DFT results

With rVV10, we obtain for As substituting for Te (site 2 of 4) in WTiMo2Te8 [Cm] (1 in 16) a lattice parameter a of 7.266 angstrom, a lattice parameter b of 27.97 angstrom, a c-axis length of 3.624 angstrom, a ⟨d$_{NN}$⟩ (dopant site, 3-fold coordination) of 2.542 angstrom and an atomic volume change ΔΩ/Ω$_{0}$ of -0.978 %.

With DFT-PBEsol, we obtain for ordered Si$_{0.5}$Ge$_{0.375}$Sn$_{0.125}$ [Pm] a lattice parameter a of 6.583 angstrom, a lattice parameter b of 3.984 angstrom, a c-axis length of 6.908 angstrom, a crystal density of 4.114 g/cm3, an average nearest-neighbor distance of 2.403 angstrom and a mean interatomic distance between tin and its 4 nearest neighbouring atoms of 2.570 angstrom.

With DFT-PBE, we obtain for Se substituting for As (site 1 of 2) in Ga$_{2}$NAs [P3m1] (on 1 of 8 sublattice sites) a lattice parameter a of 3.665 angstrom, a c-axis length of 12.10 angstrom and a ⟨d$_{NN}$⟩ (dopant site, 4-fold coordination) of 2.496 angstrom.

Calculations on Sb substituting for S (next to 2 Pt and 1 Ta) in Pt$_{3}$TaS$_{2}$Se$_{6}$ [Pm] (on 1 of 6 sublattice sites) with PBE+D3(BJ) yield a lattice parameter a of 8.173 angstrom, a lattice parameter b of 3.639 angstrom, a c-axis length of 8.280 angstrom, a ⟨d$_{NN}$⟩ (dopant site, 3-fold coordination) of 2.734 angstrom and an atomic volume change ΔΩ/Ω$_{0}$ of 0.220 %.

Calculations on Cu substituting for Ru in ZrRuP [P31m] (1 in 9) with DFT-PBE yield a lattice parameter a of 6.456 angstrom, a c-axis length of 3.811 angstrom, a ⟨d$_{NN}$⟩ (dopant site, 12-fold coordination) of 2.782 angstrom and an atomic volume change ΔΩ/Ω$_{0}$ of -0.153 %.

Calculations on P substituting for Se in SnZrS$_{2}$Se$_{2}$ [P2/m] (P doping level: 12.5%) with PBE+D3(BJ) yield a lattice parameter a of 5.748 angstrom, a lattice parameter b of 3.701 angstrom, a c-axis length of 6.649 angstrom, a ⟨d$_{NN}$⟩ (dopant site, 3-fold coordination) of 2.611 angstrom and an atomic volume change ΔΩ/Ω$_{0}$ of -1.472 %.

Calculations on Bi substituting for Te (site 2 of 3) in Mo2SeTe3 [P3m1] (8.33% Bi) with rev-vdW-DF2 yield a lattice parameter a of 3.477 angstrom, a c-axis length of 13.72 angstrom, a ⟨d$_{NN}$⟩ (dopant site, 3-fold coordination) of 2.888 angstrom and an atomic volume change ΔΩ/Ω$_{0}$ of -0.469 %.

Calculations on TaZrC$_{2}$ [P4/mmm] (with -1.6% equibiaxial strain applied parallel to (001)) with DFT-PBE yield a lattice parameter a of 3.193 angstrom and a c-axis length of 4.598 angstrom.

With DFT-PBEsol, we obtain for alpha-PbO2-type GeO2 [Pbcn] a lattice parameter a of 4.326 angstrom, a lattice parameter b of 5.346 angstrom, a c-axis length of 4.792 angstrom, a crystal density of 6.271 g/cm3, an average nearest-neighbor distance of 1.875 angstrom and a mean interatomic distance between germanium and its 6 nearest neighbouring atoms of 1.902 angstrom. When GeO2 (phase not stated) is measured, the density is 4.228 g/cm³ (given as specific gravity).

With DFT-r2SCAN, we obtain for ZnCdMgTe$_{3}$ [P3m1] a lattice parameter a of 4.500 angstrom and a c-axis length of 11.11 angstrom.

With rev-vdW-DF2, we obtain for H$_{2}$MnO$_{2}$ [C2/m] a lattice parameter a of 5.723 angstrom, a lattice parameter b of 3.317 angstrom and a c-axis length of 4.625 angstrom.

Calculations on P substituting for O in AlOCl [Pmmn] (on 1 of 8 sublattice sites) with PBE+D3(BJ) yield a lattice parameter a of 3.143 angstrom, a lattice parameter b of 3.853 angstrom, a c-axis length of 7.795 angstrom, a ⟨d$_{NN}$⟩ (dopant site, 4-fold coordination) of 2.397 angstrom and an atomic volume change ΔΩ/Ω$_{0}$ of 5.404 %.

Calculations on Si substituting for Ga (next to 4 As) in AlGa$_{2}$PAs$_{2}$ [P3m1] (Si doping level: 25%) with DFT-PBEsol yield a lattice parameter a of 3.992 angstrom, a c-axis length of 9.476 angstrom, a ⟨d$_{NN}$⟩ (dopant site, 4-fold coordination) of 2.384 angstrom and an atomic volume change ΔΩ/Ω$_{0}$ of -0.422 %.

Calculations on Si substituting for B in cristobalite-like BPO$_{4}$ (on 1 of 8 sublattice sites) with DFT-r2SCAN yield a lattice parameter a of 4.433 angstrom, a c-axis length of 6.730 angstrom, a ⟨d$_{NN}$⟩ (dopant site, 4-fold coordination) of 1.658 angstrom and an atomic volume change ΔΩ/Ω$_{0}$ of 4.733 %.

With DFT-r2SCAN, we obtain for Cu$_{2}$LaGe$_{2}$ [I4/mmm] a lattice parameter a of 4.216 angstrom and a c-axis length of 10.16 angstrom. Experiment gives it a = 4.265, c = 10.17 Å (CeAl2Ga2 type).

With DFT-r2SCAN, we obtain for Ca substituting for La in AlLaO$_{3}$ [Imma] (Ca doping level: 12.5%) a lattice parameter a of 5.340 angstrom, a lattice parameter b of 7.562 angstrom, a c-axis length of 5.354 angstrom, a ⟨d$_{NN}$⟩ (dopant site, 12-fold coordination) of 2.689 angstrom and an atomic volume change ΔΩ/Ω$_{0}$ of -0.633 %.

With PBE+D3(BJ), we obtain for WMoSe4 [P-6m2] (under +2.4% of biaxial strain in the (0001) plane) a lattice parameter a of 3.358 angstrom and a c-axis length of 12.65 angstrom.

Calculations on Si substituting for As in proustite Ag$_{3}$AsS$_{3}$ (Si doping level: 25%) with DFT-r2SCAN yield a lattice parameter a of 10.74 angstrom, a c-axis length of 9.115 angstrom, a ⟨d$_{NN}$⟩ (dopant site, 3-fold coordination) of 2.150 angstrom and an atomic volume change ΔΩ/Ω$_{0}$ of 0.066 %.

Calculations on ordered InTe$_{0.5}$Se$_{0.5}$ [R3m] with PBE+D3(BJ) yield a lattice parameter a of 4.185 angstrom, a c-axis length of 25.38 angstrom, a crystal density of 5.645 g/cm3, an average nearest-neighbor distance of 2.754 angstrom and a mean interlayer distance of 8.461 angstrom.

Calculations on Au$_{2}$S$_{3}$ [Fdd2] with DFT-PBE yield a lattice parameter a of 11.76 angstrom, a lattice parameter b of 14.48 angstrom, a c-axis length of 5.123 angstrom, a crystal density of 7.464 g/cm3, an average nearest-neighbor distance of 2.384 angstrom and a smallest interatomic separation of 2.378 angstrom. Measurements on Au2S3 (amorphous) find a density of 8.75 g/cm³.

Calculations on Hg substituting for Al (next to 4 P) in Al$_{2}$In$_{5}$P$_{6}$As [Imm2] (on 1 of 4 sublattice sites) with DFT-PBE yield a lattice parameter a of 4.161 angstrom, a lattice parameter b of 4.168 angstrom, a c-axis length of 41.16 angstrom, a ⟨d$_{NN}$⟩ (dopant site, 4-fold coordination) of 2.581 angstrom and an atomic volume change ΔΩ/Ω$_{0}$ of 1.468 %.

Calculations on Ta substituting for Nb in ferroelectric LiNbO3 [R3c] (1 in 8) with DFT-PBEsol yield a lattice parameter a of 5.134 angstrom, a c-axis length of 13.81 angstrom, a ⟨d$_{NN}$⟩ (dopant site, 6-fold coordination) of 1.995 angstrom and an atomic volume change ΔΩ/Ω$_{0}$ of 0.017 %.

With DFT-PBE, we obtain for CdMg$_{2}$O$_{3}$ [P$\bar{3}$m1] a lattice parameter a of 3.117 angstrom and a c-axis length of 7.795 angstrom.

With DFT-PBEsol, we obtain for a sheet of SnPtTeSSe2 a lattice parameter a of 3.783 angstrom, a lattice parameter b of 6.544 angstrom, an average nearest-neighbor distance of 2.510 angstrom, a vertical distance between the top and bottom atoms of 3.022 angstrom and a mean interatomic distance between platinum and its 6 nearest neighbouring atoms of 2.540 angstrom.